First-principles data

Calculations on CuRuSc4 (P4/mmm, No. 123) with r²SCAN-L yield a theoretical bandgap of 0.0 eV.
Calculations on orthorhombic Mn<sub>2</sub>CrSrF<sub>8</sub>(100) (Cmmm) (3.5 Å film) with HSEsol (remark: not the ground state) yield a theoretical bandgap of 0.7 eV.
Calculations on orthorhombic SnC<sub>3</sub>Si<sub>12</sub> (Fmm2) with HSE06 yield a theoretical bandgap of 0.5 eV.
Calculations on RbSrSb (P4/nmm) with HSEsol yield a theoretical bandgap of 1.7 eV.
Calculations on monoclinic Cu<sub>5</sub>Pt<sub>2</sub>(001) (C2/c) (6.8 Å film) with HSE06 yield a theoretical bandgap of 0.0 eV.
Calculations on GaAl4As3Sb2 (I-4m2) with r²SCAN-L yield a theoretical bandgap of 1.1 eV.
With r2SCAN, we obtain for a slab model of the (100) surface of Cu<sub>4</sub>Mg<sub>2</sub>Ca (about 8 Å thick (on the ordered crystal's own axes), with Au for the outermost Cu) a theoretical bandgap of 0.0 eV.
With HSE06, we obtain for BaHfS3 (Cmcm) a theoretical bandgap of 1.2 eV.
Calculations on rhombohedral Y<sub>4</sub>N<sub>3</sub>(11-20) (R-3m) (8.6 Å film) with PBEsol yield a theoretical bandgap of 0.0 eV.
Calculations on monoclinic AlCo<sub>3</sub>Si<sub>5</sub> (C2/c) with HSE06 yield a theoretical bandgap of 0.0 eV.
With HISS, we obtain for tetragonal Ti<sub>2</sub>Ge (I4/mmm) a theoretical bandgap of 0.0 eV.
Calculations on monoclinic AuZnPt<sub>2</sub> (C2/c) with HSE12s yield a theoretical bandgap of 0.0 eV.
Calculations on TaAl (P63/mmc) with r²SCAN+SOC yield a theoretical bandgap of 0.0 eV. Experiment gives TaAl (phase not stated) a band gap of 0 eV (metallic, no gap).
Calculations on orthorhombic SnHfS<sub>4</sub> (Imma) with LAK yield a theoretical bandgap of 1.0 eV.
Calculations on a slab model of the (110) surface of Al<sub>5</sub>RhRu<sub>4</sub> (about 9 Å thick ({310} on the underlying cubic axes), with Pt for the outermost Al) with optB88-vdW yield a theoretical bandgap of 0.0 eV.
Calculations on tetragonal Ir<sub>2</sub>BaBAs(100) (I4mm) (9.9 Å film) with HSE06 yield a theoretical bandgap of 0.0 eV.
Calculations on Al5Ga3N4P4 (P1) with r²SCAN0 yield a theoretical bandgap of 2.0 eV.
With HISS+SOC, we obtain for rhombohedral Pb<sub>3</sub>Mg<sub>2</sub>S<sub>3</sub>Se<sub>2</sub>(11-20) (R3m) (6.0 Å film) a theoretical bandgap of 0.6 eV.
Calculations on a two-dimensional structure of orthorhombic InScTe<sub>3</sub> (Cmc2<sub>1</sub>) (1 layer) with HSE03 yield a theoretical bandgap of 1.1 eV.
Calculations on orthorhombic Zn<sub>2</sub>MgSe<sub>2</sub>Te(100) (Imm2) (6.2 Å film) with HSE06 yield a theoretical bandgap of 3.0 eV.
With vdW-DF2, we obtain for Mg6Ir2Rh (P-3m1) a theoretical bandgap of 0.0 eV.
Calculations on a slab model of the (10-10) surface of Zn<sub>3</sub>Ni<sub>2</sub>IrLa<sub>3</sub> (about 12 Å thick (on the ordered crystal's own axes)) with PBEsol yield a theoretical bandgap of 0.0 eV.
Calculations on hexagonal Zn<sub>2</sub>Cu<sub>3</sub>Mg(10-10) (P6<sub>3</sub>/mmc) (10.8 Å film) with HSE03 yield a theoretical bandgap of 0.0 eV.
Calculations on PtS (P42/m) with B3PW91 yield a theoretical bandgap of 1.5 eV. Measurements on PtS (tetragonal, B17, P42/mmc) find a band gap of 0.64 eV (polycrystal, thermal gap, p-type).